Simulation summary

| crystal | symmetry | system | functional | result |
|---|---|---|---|---|
| La2In | P63/mmc, No. 194 | +3% biaxial strain in (0001), no Poisson relaxation | r2SCAN | electronic density of states near the Fermi level (within about 0.2 eV) 1.440 states/eV per atom; energy difference ΔE with respect to the unstrained lattice 18.59 meV/atom; average in-plane stress (tensile positive) 2.825 GPa |
| PbSi2C2Sn | P3m1, No. 156 | +1.5% biaxial strain in (0001), no Poisson relaxation | rev-vdW-DF2 | electronic density of states near the Fermi level (within about 0.2 eV) 0.301 states/eV per atom; energy difference ΔE with respect to the unstrained lattice 7.671 meV/atom; average in-plane stress (tensile positive) 4.727 GPa |
| WZrS4 | - | two-dimensional (2D) nanosheet | PBE | electronic density of states near the Fermi level (within about 0.2 eV) 0.585 states/eV per atom |
| Pt3PdSi4 | Pm | +2.4% biaxial strain in the (100) plane | r2SCAN+rVV10 | electronic density of states near the Fermi level (within about 0.2 eV) 0.239 states/eV per atom |